Simulation summary

Calculations on the reaction O-H* + SiHMe(OEt)2 → O-SiHMe(OEt)* + EtOH (first ligand exchange) on α-cristobalite SiO2(101) with 4.9 single silanols per nm² (1.63 nm² cell) with transition-state theory on HSE06-D3(BJ)//r2SCAN+rVV10 (remark: r2SCAN+rVV10 missed its lab check on barriers) yield a log10 of the rate constant of crossing the barrier in s⁻¹ (from the adsorbed state, 100 °C) of -2.4, a log10 of the rate constant of crossing the barrier in s⁻¹ (from the adsorbed state, 200 °C) of 0.8, a log10 of the rate constant of crossing the barrier in s⁻¹ (from the adsorbed state, 300 °C) of 2.9 and a log10 of the rate constant of crossing the barrier in s⁻¹ (from the adsorbed state, 400 °C) of 4.4.
With HSE06 on r2SCAN geometries, we obtain for a Ga atom (bonded to 5 O; 2.58 Å from the defect) at interstitial H (charge -1; as a hydroxyl; nearest metals Ga at 2.4 Å, Ga at 2.6 Å, In at 2.6 Å, Ga at 2.7 Å and In at 3.0 Å) in non-crystalline In-Ga oxide of metal composition In:Ga = 1:2 (remark: such values missed their lab check; a learned potential made the glass; metals trap two of the electrons, and in HSE06 such forms are almost never as stable as charge +1) a quadrupole coupling C_Q of ⁷¹Ga of 24.9 MHz.
Calculations on *CH3C(CH3)NCCH3 → *CH3C(CH3)N + *CH3C on the Al-terminated (10-11) facet of Ni2Al3 with harmonic transition-state theory on rev-vdW-DF2 (remark: this method missed its lab check on barriers) yield a log10 of the forward rate constant in s⁻¹ (200 °C) of 3.6, a log10 of the forward rate constant in s⁻¹ (300 °C) of 5.5, a log10 of the forward rate constant in s⁻¹ (400 °C) of 6.9 and a log10 of the backward rate constant in s⁻¹ (300 °C, per site at unit coverages) of -8.7.
With r2SCAN meta-GGA, we obtain for F-43m AlAs with [Mg_Al] = 1.4×10²¹ cm⁻³ (6.25% of Al sites) (neutral dopants in a periodic supercell, undoped r2SCAN lattice parameters, without SOC) (remark: not checked against measurements) a Fermi level below the valence band edge (undoped host with as many holes in rigid bands) of 0.228 eV and a density of states at the Fermi level (undoped host with as many holes in rigid bands) of 9e+21 per eV per cm³.
With optB86b-vdW on r2SCAN geometries, we obtain for Nb solute in orthorhombic TiSi [Pnma] (chemical-potential range limited by precipitation of the pure elements or by vacancies forming spontaneously, without other compounds as competing phases) (remark: the same calculation in r2SCAN missed its lab check) an equilibrium activation energy of diffusion by Ti vacancies, from its most stable site (Ti-rich) of 6.91 eV and an equilibrium activation energy of diffusion by Ti vacancies, from its most stable site (Si-rich) of 5.36 eV.
Calculations on P21/c HfO2 with N substituting on 3.12% of anion sites, charge-balanced by O vacancies at 1.56% site concentration (in-plane lattice fixed to that of the (111)-oriented polar phase under +2% biaxial strain, own lowest-energy orientation, Hf32O61N2 supercell) with HSE06 on r2SCAN+rVV10 geometries (remark: not checked against measurements) yield a highest filled level relative to the polar Pca21 film's (aligned at the anions) of 0.03 eV and a lowest empty level relative to the polar Pca21 film's (aligned at the anions) of 0.02 eV.
With DFT (PBEsol), we obtain for the band of the Mo-O stretch of O bonded to three Mg and Mo (mixed with the symmetric Mg-O stretch of O bonded to three Mg and Mo; skeletal bend at Mg bonded to six O; one mode per cell) at the reacting site after the step O-H* + MoO2Cl2 → O-MoO2Cl* + HCl on hydroxyl-terminated MgO(111) (bridging OH, 13.1 nm⁻²) (0.9 nm² per periodic cell) (remark: such values missed their lab check in r2SCAN+rVV10; the product may have lower forms) a harmonic wavenumber of 746 cm-1.
Calculations on a Cl atom (in Cl3Ga; bonded to Ga, and to Si of the surface) of reacted GaCl3 (inserted into a surface Ge-Si bond) on Si0.5Ge0.5(100)-(2×1):H with one H per dimer atom (at a coverage of 0.82/nm²) with r2SCAN+rVV10 (remark: one random arrangement of the alloy; other products may be lower) yield a bond length Cl-Ga of 2.57 Å, a bond length Cl-Si (to the surface) of 2.13 Å and a height above the adsorbate-free surface's top heavy atom of 1.9 Å.
Calculations on a substitutional vanadium impurity at the B site in cubic BN [F-43m] (charge -1, spin 3/2, about C3v symmetry, nucleus: N with 3 B at 1.50 Å and 1 V at 1.85 Å, 1.85 Å from the atom with the most spin) with DD-PBE0 on HSE06 geometries yield an isotropic ¹⁴N hyperfine coupling a of -1.99 MHz, an axial ¹⁴N hyperfine coupling b (A∥ = a + 2b) of 0.64 MHz, a quadrupole coupling eQVzz/h of ¹⁴N of -3.46 MHz and a net spin on the atom (in its Voronoi cell) of 0.047 electrons.
With PBEsol on HSE06 geometries, we obtain for Li_Al–Zn_Al in AlN (charge 0, spin 3/2, about Cs symmetry, nucleus: N with 3 Al at 1.86 to 1.87 Å and 1 Li at 2.02 Å, 3.29 Å from the atom with the most spin) an isotropic ¹⁴N hyperfine coupling a of 3.81 MHz, an axial ¹⁴N hyperfine coupling b (A∥ = a + 2b) of 2.81 MHz, a quadrupole coupling eQVzz/h of ¹⁴N of 1.02 MHz and a net spin on the atom (in its Voronoi cell) of 0.241 electrons.
With r2SCAN meta-GGA, we obtain for an O atom (bonded to 3 In and 1 Zn; 2.97 Å from the defect) at interstitial H (charge -1; as a hydroxyl; nearest metals In at 2.4 Å, In at 2.7 Å, In at 2.7 Å, In at 2.8 Å and Zn at 2.8 Å) in non-crystalline In-Zn oxide of metal composition In:Zn = 2:1 (remark: such values missed their lab check; a learned potential made the glass; the structure isn't a minimum in HSE06; it may ionize in a larger cell; metals trap two of the electrons, and in HSE06 such forms are almost never as stable as charge +1) a quadrupole coupling C_Q of ¹⁷O of -1.83 MHz and a field-gradient asymmetry η of 0.66.
With PBE0-D3(BJ)//ωB97X-D3(BJ), we obtain for an intermediate of the gas-phase ligand exchange Zr(N(CH3)2)4 + AlCl3 → Zr(N(CH3)2)3Cl + Al(N(CH3)2)Cl2 (singlet, with both the old and the new bonds, off the path) (remark: not checked against measurements) an enthalpy at 298 K relative to the separated reactants of -215.4 kJ/mol.
With r2SCAN+rVV10, we obtain for Na-Al co-doped wurtzite ZnO with 8.33% Na and 8.33% Al on the cation sites (zero stress, single Zn40Na4Al4O48 SQS, lowest-energy unconstrained switching path found, 48 f.u. reversed) (remark: not checked against measurements) a switching barrier of 52.9 meV per formula unit.
With r2SCAN+rVV10 with HSE06 band edges, we obtain for H on Se's site in rock-salt PbSe [Fm-3m] (remark: a further charge may be stable; this method missed its lab check) a highest stable charge of 1 e and a lowest stable charge of 0.00 e.
Calculations on AlClI2(ads) → AlClI(ads) + I(ads) on Al-terminated D023-ZrAl3(110) with optB88-vdW//rev-vdW-DF2 (remark: the same calculation in rev-vdW-DF2 missed its lab check; the saddle is mainly another motion than the bond's breaking) yield an activation barrier from the adsorbed reactant of 0.02 eV and an energy of the transition state relative to the gas-phase reactant of -2.45 eV.
With DFT-LDA, we obtain for Al-doped layered hexagonal ZnO with charge-compensating cation vacancies (Al on 4.17%, vacancies on 2.08% of cation sites), layers held flat (fully relaxed, single Zn45Al2O48 SQS) (remark: not checked against measurements) an energy relative to the wurtzite phase of 105.5 meV per formula unit.
Calculations on the etch step (*N)2(*NH)Si(OH) + H2O(g) → (*N)(*NH)Si(OH)2 + *NH (H2O breaking the Si-N back bond (to *N), with a neighbouring group of the surface as the proton's relay) on β-Si3N4(0001) (OH: 6.0 nm⁻², NH: 6.0 nm⁻²) (A_cell = 1.50 nm²) with transition-state theory on r2SCAN+rVV10 (remark: this method missed its lab check on barriers; the saddle may be that of another motion; the surface is metastable, as it has a lower form) yield a log10 of the rate of crossing the barrier in s⁻¹ (from the gas at 1 Torr, per free site, 25 °C) of -22.5, a log10 of the rate of crossing the barrier in s⁻¹ (from the gas at 1 Torr, per free site, 250 °C) of -12.2, a log10 of the rate of crossing the barrier in s⁻¹ (from the gas at 1 Torr, per free site, 600 °C) of -6.6, a log10 of the rate constant of crossing the barrier in s⁻¹ (from the adsorbed state, 25 °C) of -21.5, a log10 of the rate constant of crossing the barrier in s⁻¹ (from the adsorbed state, 250 °C) of -7.1 and a log10 of the rate constant of crossing the barrier in s⁻¹ (from the adsorbed state, 600 °C) of 0.5.
Calculations on BH2 on Ir(111) with 1.9 hfac nm⁻² preadsorbed (1.61 nm² cell, hfac: hexafluoroacetylacetonate) with rev-vdW-DF2 (remark: this method missed its lab check on clean surfaces; the clean surface's cell may differ in width) yield a change in adsorption energy from the clean surface (positive if weaker) of 0.09 eV.
With HSE06 + transition-state theory with a kT/h prefactor, we obtain for an N vacancy near the pseudomorphic Al0.25Ga0.75N/GaN(0001) interface (6.2 Å into the GaN from interface 2, the N face, (000-1), of GaN against Al0.25Ga0.75N, total charge +2, reaction: H in the N vacancy → the vacancy + H on a nearby anion) (remark: one path at one site in one model; the products have a lower arrangement; not checked against measurements) a log10 of the zero-point-corrected reverse rate per second (at 125 °C) of 3.4 and a log10 of the zero-point-corrected reverse rate per second (at 400 °C) of 7.5.
With r2SCAN meta-GGA, we obtain for a regular O atom near the interface of SiO2 on Si0.5Ge0.5(001) strained to Si (0.3 Å into the Si0.5Ge0.5 from interface 1, total charge +1, reaction: H in a bond of the channel → H on the interface's O) (remark: one path at one site in one model; more than one step, with one saddle converged; not checked against measurements) a forward barrier of 1.71 eV and a reverse barrier of 1.41 eV.
With G0W0@ωB97X-D3(BJ)//ωB97X-D3(BJ), we obtain for gaseous GeMe3(StBu) (name: (tert-butanethiolato)trimethylgermane) a binding energy of occupied level 1 (counted from the highest, with levels of like energy grouped) of 8.5 eV, a binding energy of occupied level 2 (counted from the highest, with levels of like energy grouped) of 9.8 eV, a binding energy of occupied level 3 (counted from the highest, with levels of like energy grouped) of 10.5 eV, a binding energy of occupied level 4 (counted from the highest, with levels of like energy grouped) of 10.8 eV, a binding energy of occupied level 5 (counted from the highest, with levels of like energy grouped) of 11.3 eV and a binding energy of occupied level 6 (counted from the highest, with levels of like energy grouped) of 12.1 eV.
Calculations on Sr_Hf in o-HfO2 [Pca2_1] (charge -1, spin 1/2, about C1 symmetry, nucleus: O with 1 O at 2.07 Å and 4 Hf at 2.18 to 2.32 Å, 2.07 Å from the atom with the most spin) with HSE06 hybrid DFT (remark: this charge is never the stable one; the electron may be partly the host's own) yield a principal ¹⁷O hyperfine value (smallest in size) of -16.8 MHz, a principal ¹⁷O hyperfine value (middle in size) of -17.2 MHz, a principal ¹⁷O hyperfine value (largest in size) of -193 MHz and a core-polarization part of the isotropic ¹⁷O hyperfine coupling of 49.9 MHz.
Calculations on Co migration by the interstitial mechanism in Si2N2O [Cmc21] (path: the lowest for long-range travel along one line, charge +1) with DFT (PBEsol) (remark: a rival form or path lies close; the supercell may bias an open shell's anisotropy; not checked against measurements) yield a slope of the migration barrier with tensile biaxial strain in the (001) plane of -112 meV/% and a slope of the migration barrier with tensile strain under uniaxial stress along [100] of -16 meV/%.
With r2SCAN molecular dynamics, we obtain for one impact of a neutral 15 eV Ar atom on clean amorphous InGaZnO4 surface (normal incidence (θ = 0°), target point 0.1 Å from the highest In atom, passing 1.69 Å from O at top level and 0.10 Å from In 1.2 Å beneath the top, slab held at 0 K) (remark: one trajectory, not a mean; a learned potential made the glass) a greatest depth of the Ar (below the host's highest atom, negative above it) of -0.44 Å, a closest approach of the projectile to any In atom of 1.73 Å, a closest approach of the projectile to any O atom of 2.07 Å, a greatest recoil energy of any of the slab's O atoms of 1.70 eV, a greatest recoil energy of any of the slab's In atoms of 5.96 eV and a greatest recoil energy of any of the slab's Ga atoms of 0.48 eV.
With HSE06 hybrid DFT, we obtain for a Si atom (bonded to 2 O at 1.64 Å, 1 N at 1.68 Å and 1 Si at 2.29 Å; bonded to the added N; 0.6 Å into the Si from the interface) at a regular Si-Si bond with added NH (charge 0; 1.2 Å into the Si from the interface) in a stack of SiO2 on Si(001) (model 3) (remark: one small model of the interface) an intrinsic-atomic-orbital (IAO) charge of Si (ground state) of 1.38 e.
With binary-encounter-Bethe (BEB) theory on G0W0 levels//ωB97X-D3(BJ), we obtain for gaseous SeCl2 (name: selenium dichloride) (remark: not checked against measurements) a total electron-impact ionization cross section at 70 eV of 11.0 Å², a total electron-impact ionization cross section at 100 eV of 10.4 Å², a total electron-impact ionization cross section at 200 eV of 7.86 Å², a total electron-impact ionization cross section at 500 eV of 4.42 Å² and a total electron-impact ionization cross section at 1000 eV of 2.63 Å².
Calculations on Mg_Sc in bixbyite Sc2O3 (6-coordinate Sc site, mean Sc–O bond length 2.12 Å, spin-only moments 2 μB (charge +1) and 1 μB (charge 0)) with r2SCAN meta-GGA (remark: the same atoms are lower as another defect; one charge would lose its carrier to a band; such values missed their lab check) yield an effective phonon energy (charge +1, along the +1/0 configuration coordinate) of 26 meV, a relaxation energy (charge 0, from the geometry of charge +1) of 0.64 eV, a Huang Rhys factor (charge 0, from the geometry of charge +1) of 11, an effective phonon energy (charge 0, along the +1/0 configuration coordinate) of 48 meV and an emission width at 0 K (electron capture at charge +1) of 0.43 eV.
Calculations on a Ga atom (bonded to 5 O at 1.89 to 2.02 Å) in amorphous In-Ga-Zn oxide (In:Ga:Zn = 2:3:1) (defect-free, quenched sample 3) with HSE06 on r2SCAN geometries (remark: such values missed their lab check; a learned potential made the glass) yield a quadrupole coupling C_Q of ⁷¹Ga of 15.3 MHz.
Calculations on the reaction Si-C + CH3OH → Si-OCH3 + H-C of one molecule with one Si-C bond in hydrogenated amorphous silicon carbide (a-SiC:H, 42 at.% H, Si40C44H60 cell) (one scissile bond of 1.88 Å picked for a low-energy TS, attacked Si centre bearing 4 C, departing C bearing 4 Si at 85°, 119° and 137° to the scissile bond) with r2SCAN+rVV10 (remark: the glass is a bond-switching model) yield a zero-point correction to the energy of the molecule beside the bond before it reacts (relative to the free gas and the empty glass) of 0.07 eV.
With transition-state theory on r2SCAN+rVV10, we obtain for the reaction F* + SiMe3* → SiMe3F (ligand's removal by a reducing agent's fragment; following SiMe3F → SiMe3* + F*; the grafted Si is bonded to one Pt of the surface) on clean (111) surface of Pt (in-plane supercell area 1.07 nm²) (remark: not checked against measurements; its electronic state is in doubt) a log10 of the rate constant of crossing the barrier in s⁻¹ (100 °C) of 6.8, a log10 of the rate constant of crossing the barrier in s⁻¹ (200 °C) of 8.1, a log10 of the rate constant of crossing the barrier in s⁻¹ (300 °C) of 9.0 and a log10 of the rate constant of crossing the barrier in s⁻¹ (400 °C) of 9.6.
Calculations on the HCOOH* → CHOH* + O* step on the (0001) facet of Ru precovered with 1.3 DMBD per nm² (1.59 nm² cell, dmbd: 2,3-dimethylbutadiene) with RPBE//rev-vdW-DF2 (remark: the clean surface's cell may differ in width) yield an energy of the transition state less that on the clean surface, both relative to the gas of 0.09 eV.
Calculations on Ti_Y in bixbyite Y2O3 (charge 0, spin 1/2, on the Y site with 6 O at a mean 2.28 Å, about S6 symmetry, nucleus: Y with 6 O at 2.25 to 2.32 Å, 3.46 Å from the atom with the most spin, mean of 6 alike) with DD-PBE0 on HSE06 geometries (remark: hardly checked against measurements for such a metal; the isotropic part lacks core polarization) yield an isotropic ⁸⁹Y hyperfine coupling a of -1.06 MHz and an axial ⁸⁹Y hyperfine coupling b (A∥ = a + 2b) of -0.10 MHz.